Calculated properties

monolayer GeS in the SnS structure, biaxially strained by +1%, homogeneous polarization reversal with the lattice clamped; PBEsol (remark: not checked against measurements); polarisation switching barrier: 106.92 meV per 4-atom cell